First-principles data

We ran rVV10 on GeS [Pnma] (on the lattice of GeSe) and found that its mean distance to the nearest neighbour is 2.465 Å and its mean distance from the S site to its 3 nearest neighbours is 2.527 Å.
When a freestanding sheet of HfZrTiSe₆ (+1.5% biaxial strain in its plane) is calculated with PBEsol, the mean distance to the nearest neighbour is 2.596 Å, the height between the outermost atoms is 3.077 Å, the shortest distance from Se to its first shell of neighbours is 2.577 Å and the longest distance from Se to its first shell of neighbours is 2.674 Å.
We ran PBE on V₅P₄Br₄ [Cm] (+2% biaxial strain in the (001) plane, other dimensions held) and found that its mean distance to the nearest neighbour is 2.404 Å, its shortest distance from P to its first shell of neighbours is 2.267 Å and its longest distance from P to its first shell of neighbours is 2.626 Å.
When AuCuSn₂ [P3̄m1] (+3% biaxial strain in the (0001) plane, other dimensions held) is calculated with PBEsol, the mean distance to the nearest neighbour is 2.698 Å, the shortest distance from Au to its first shell of neighbours is 2.618 Å and the longest distance from Au to its first shell of neighbours is 2.894 Å.
We ran PBE on ordered SrZr₀.₅Hf₀.₅O₃ [P4/mmm] (on the lattice of Ba2ZrHfO6) and found that its mean distance to the nearest neighbour is 2.274 Å and its mean distance from the Sr site to its 12 nearest neighbours is 2.977 Å.
We ran PBE on Si₂CGe [Cm] (+3% uniaxial strain along [100], other dimensions held) and found that its mean distance to the nearest neighbour is 2.092 Å, its shortest distance from Si to its first shell of neighbours is 1.907 Å and its longest distance from Si to its first shell of neighbours is 2.498 Å.
We ran PBEsol on RuNi₂Ga [Fm3̄m] and found that its mean distance to the nearest neighbour is 2.501 Å, its lattice constant a is 5.776 Å and its mean distance from the Ga site to its 8 nearest neighbours is 2.501 Å.
When ZrMoN₂ [P6̄m2] (+1% biaxial strain in the (0001) plane, other dimensions held) is calculated with PBEsol, the mean distance to the nearest neighbour is 2.193 Å, the shortest distance from Zr to its first shell of neighbours is 2.303 Å and the longest distance from Zr to its first shell of neighbours is 2.303 Å.
We ran LDA on Ga4AlP2Sb3 [R3m] (on the lattice of Ga4AlP2As3) and found that its mean distance to the nearest neighbour is 2.344 Å and its mean distance from the Sb site to its 4 nearest neighbours is 2.463 Å.
When AgGaS₂ [I4̄2d] (on the lattice of AgGaSe2) is calculated with PBEsol, the mean distance to the nearest neighbour is 2.452 Å and the mean distance from the S site to its 4 nearest neighbours is 2.519 Å.
We ran PBEsol on ordered Ga₀.₅Al₀.₅As₀.₅Sb₀.₅ [R3m] (+1.5% uniaxial strain along [0001], other dimensions held) and found that its mean distance to the nearest neighbour is 2.529 Å, its shortest distance from As to its first shell of neighbours is 2.493 Å and its longest distance from As to its first shell of neighbours is 2.528 Å.
We ran PBEsol on NaLiV2Se4 [P2/m] (+1.5% uniaxial strain along [001], other dimensions held) and found that its mean distance to the nearest neighbour is 2.616 Å, its shortest distance from V to its first shell of neighbours is 2.523 Å and its longest distance from V to its first shell of neighbours is 2.603 Å.
We ran PBEsol on Rh3Te8 [R-3] (-2.25% uniaxial strain along [1-100], other dimensions held) and found that its mean distance to the nearest neighbour is 2.623 Å, its shortest distance from Te to its first shell of neighbours is 2.615 Å and its longest distance from Te to its first shell of neighbours is 2.880 Å.
When TiSnS₄ [P4̄m2] (on the lattice of HfSnS4) is calculated with PBE, the mean distance to the nearest neighbour is 2.489 Å and the mean distance from the Ti site to its 4 nearest neighbours is 2.417 Å.
We ran PBEsol on CoFe2O4 [Fd-3m] (-3% biaxial strain in the (001) plane, other dimensions held) and found that its mean distance to the nearest neighbour is 1.858 Å, its shortest distance from Co to its first shell of neighbours is 1.843 Å and its longest distance from Co to its first shell of neighbours is 1.843 Å.
We ran PBEsol on Sc₅Ga₂N₇ [C2/m] (on the lattice of Sc5Al2N7) and found that its mean distance to the nearest neighbour is 2.160 Å and its mean distance from the Ga site to its 6 nearest neighbours is 2.165 Å.
We ran rev-vdW-DF2 on CuSn₂SbBr₈ [P4mm] (on the lattice of CuSn2SbCl8) and found that its mean distance to the nearest neighbour is 2.769 Å and its mean distance from the Br site to its first shell of neighbours is 2.811 Å.
We ran PBEsol on TiHf₂NbO₈ [Cmmm] (+2.4% biaxial strain in the (001) plane, other dimensions held) and found that its mean distance to the nearest neighbour is 2.044 Å, its shortest distance from Hf to its first shell of neighbours is 2.059 Å and its longest distance from Hf to its first shell of neighbours is 2.135 Å.
We ran PBEsol on Mn3FeSi4 [R3] (+3% shear strain between [1-100] and [11-20]) and found that its mean distance to the nearest neighbour is 2.258 Å, its shortest distance from Si to its first shell of neighbours is 2.243 Å and its longest distance from Si to its first shell of neighbours is 2.807 Å.
We ran PBEsol on ordered Mg₀.₂₅Zn₀.₇₅O [P3m1] (+2% biaxial strain in the (0001) plane, other dimensions held) and found that its mean distance to the nearest neighbour is 2.001 Å, its shortest distance from Mg to its first shell of neighbours is 1.993 Å and its longest distance from Mg to its first shell of neighbours is 2.011 Å.
When GaAlNAs [Pmm2] (+1.8% shear strain between [001] and [100]) is calculated with PBE, the mean distance to the nearest neighbour is 2.111 Å, the shortest distance from N to its first shell of neighbours is 1.970 Å and the longest distance from N to its first shell of neighbours is 2.116 Å.
When LaNi₂Ge₂ [I4/mmm] (+1% uniaxial strain along [001], other dimensions held) is calculated with PBEsol, the mean distance to the nearest neighbour is 2.539 Å, the shortest distance from Ni to its first shell of neighbours is 2.367 Å and the longest distance from Ni to its first shell of neighbours is 2.367 Å.
When a freestanding sheet of MoReTe₄ is calculated with PBE, the mean distance to the nearest neighbour is 2.707 Å, the height between the outermost atoms is 4.039 Å, the lattice constant a is 3.415 Å, the lattice constant b is 6.276 Å and the mean distance from the Te site to its 3 nearest neighbours is 2.751 Å.
We ran PBE on K2TaNbO6 [Pmm2] (+1.2% shear strain between [001] and [100]) (remark: doubtful: the cells may differ in a second way, such as a distortion that only some of them made, so their differences needn't come from the stated change) and found that its mean distance to the nearest neighbour is 2.106 Å, its shortest distance from Nb to its first shell of neighbours is 1.862 Å and its longest distance from Nb to its first shell of neighbours is 2.248 Å.